r2SCAN+rVV10 predicts that TaF<sub>5</sub> (No. 9) has an electron mass (along c) of 1.9 m_e.
r2SCAN+rVV10 predicts that Cs<sub>2</sub>ZrI<sub>4</sub>Br<sub>2</sub> (No. 12) has an electron mass (along b) of 0.74 m_e, an electron mass (at 26° from [10−1]) of 11 m_e and an electron mass (at 11° from [101]) of 32 m_e.
r2SCAN meta-GGA predicts that KSr2RuO5 (Immm) has an electron mass (along a) of 1.2 m_e and an electron mass (along c) of 27 m_e.
r2SCAN+rVV10 gives C<sub>3</sub>H<sub>7</sub>N<sub>5</sub>O<sub>6</sub> (No. 2) an electron mass (at 5° from b) of 3.5 m_e, an electron mass (at 10° from a) of 4.4 m_e and an electron mass (at 8° from the normal to the ab plane) of 8.2 m_e.
r2SCAN+U predicts that langasite-type Ba<sub>3</sub>Co<sub>3</sub>(TeO<sub>6</sub>)(PO<sub>4</sub>)<sub>2</sub> has an electron mass (in the ab plane) of 0.59 m_e and an electron mass (along c) of 0.68 m_e.
r2SCAN+rVV10 predicts that C<sub>9</sub>H<sub>14</sub>N<sub>2</sub>O<sub>2</sub>S<sub>2</sub> (No. 2) has an electron mass (at 15° from the normal to the bc plane) of 1.7 m_e and an electron mass (at 15° from b) of 3.1 m_e.
r2SCAN+U gives LaCoSeO<sub>6</sub> (No. 149) an electron mass (in the ab plane) of 1.5 m_e and an electron mass (along c) of 2.7 m_e.
r2SCAN+rVV10 gives Li<sub>2</sub>YScTe<sub>4</sub> (No. 10) an electron mass (along b) of 0.45 m_e, an electron mass (at 8° from the normal to the bc plane) of 0.52 m_e and an electron mass (at 8° from c) of 0.76 m_e.
r2SCAN meta-GGA gives LaLuO<sub>3</sub> (No. 148) an electron mass (in the ab plane) of 0.98 m_e and an electron mass (along c) of 0.44 m_e.
r2SCAN+U predicts that rhombohedral UBe$_{2}$CsCl$_{8}$ (R$\bar{3}$) has an electron mass (in the ab plane) of 37 m_e.
r2SCAN+rVV10 predicts that Cs<sub>2</sub>BaThSe<sub>4</sub> (No. 10) has an electron mass (along b) of 0.43 m_e, an electron mass (along [101]) of 0.57 m_e and an electron mass (at 4° from [10−1]) of 2.0 m_e.
r2SCAN meta-GGA predicts that KSbF4 (Pmmn) has an electron mass (along c) of 1.5 m_e, an electron mass (along a) of 17 m_e and an electron mass (along b) of 33 m_e.
r2SCAN+rVV10 predicts that Tl2AgBr3Cl (Amm2) has an electron mass (along c) of 0.89 m_e and an electron mass (along b) of 2.1 m_e.
r2SCAN+rVV10 predicts that Na<sub>2</sub>CaOsCl<sub>8</sub> (No. 10) has an electron mass (at 5° from [101]) of 20 m_e.
r2SCAN+rVV10 predicts that Rb<sub>2</sub>LaUSe<sub>4</sub> (No. 10) has an electron mass (at 2° from a) of 0.51 m_e, an electron mass (along b) of 0.56 m_e and an electron mass (at 2° from the normal to the ab plane) of 1.0 m_e.
r2SCAN+rVV10 predicts that AgTeF<sub>5</sub> (No. 62) has an electron mass (along a) of 1.0 m_e, an electron mass (along c) of 1.1 m_e and an electron mass (along b) of 1.4 m_e.
r2SCAN+rVV10 predicts that Cd<sub>3</sub>Ga<sub>2</sub>Te<sub>6</sub> (No. 5) has an electron mass (along b) of 0.14 m_e, an electron mass (along c) of 0.14 m_e and an electron mass (normal to the bc plane) of 0.17 m_e.
r2SCAN+rVV10 gives GeAtBr (P3m1) an electron mass (in the ab plane) of 0.20 m_e and an electron mass (along c) of 0.84 m_e.
r2SCAN+U+rVV10 predicts that RbRhVCl<sub>6</sub> (No. 149) has an electron mass (in the ab plane) of 12 m_e and an electron mass (along c) of 7.8 m_e.
r2SCAN+rVV10 gives NaGaSeS (No. 9) an electron mass (along b) of 0.26 m_e, an electron mass (at 12° from the normal to the bc plane) of 0.28 m_e and an electron mass (at 12° from c) of 0.29 m_e.
r2SCAN+rVV10 gives KGaBr<sub>4</sub> (No. 161) an electron mass (in the ab plane) of 0.60 m_e and an electron mass (along c) of 0.66 m_e.
r2SCAN meta-GGA predicts that BaNbO2(AsO4) (P21/c) has an electron mass (at 11° from [10−1]) of 6.5 m_e, an electron mass (along b) of 12 m_e and an electron mass (at 12° from [101]) of 16 m_e.
r2SCAN+rVV10 predicts that C<sub>38</sub>H<sub>30</sub>Ge<sub>2</sub>O<sub>2</sub>Pt (No. 2) has an electron mass (at 12° from a) of 11 m_e and an electron mass (at 16° from [1−10]) of 33 m_e.
r2SCAN meta-GGA gives LiLa2NpS6 (P21/c) an electron mass (at 14° from c) of 3.7 m_e, an electron mass (along b) of 6.5 m_e and an electron mass (at 14° from the normal to the bc plane) of 17 m_e.
r2SCAN+rVV10 gives NpI<sub>2</sub>Cl<sub>5</sub> (No. 2) an electron mass (at 8° from [101]) of 0.28 m_e and an electron mass (along [110]) of 2.1 m_e.
r2SCAN+rVV10 gives CsNaOsCl6 (C2) an electron mass (along a) of 16 m_e.
r2SCAN meta-GGA gives α-PbO2-type GeO<sub>2</sub> (No. 60) an electron mass (along c) of 0.24 m_e, an electron mass (along b) of 0.25 m_e and an electron mass (along a) of 0.26 m_e.
r2SCAN+rVV10 predicts that C<sub>2</sub>H<sub>9</sub>Cl<sub>2</sub>N<sub>5</sub> (No. 14) has an electron mass (at 3° from a) of 2.2 m_e, an electron mass (along b) of 2.8 m_e and an electron mass (at 3° from the normal to the ab plane) of 6.0 m_e.
r2SCAN meta-GGA gives Ba<sub>2</sub>Zr<sub>7</sub>O<sub>16</sub> (No. 148) an electron mass (in the ab plane) of 1.8 m_e.
r2SCAN meta-GGA gives TbTm3(PO4)4 (Cm) an electron mass (along b) of 1.3 m_e, an electron mass (at 4° from [10−1]) of 1.8 m_e and an electron mass (at 4° from [101]) of 2.4 m_e.
r2SCAN meta-GGA predicts that Tl<sub>3</sub>CuF<sub>6</sub> (No. 166) has an electron mass (in the ab plane) of 5.8 m_e.
r2SCAN+rVV10 predicts that Cl₈H₂NaRu (C2/m) has an electron mass (along b) of 1.9 m_e and an electron mass (along a) of 6.0 m_e.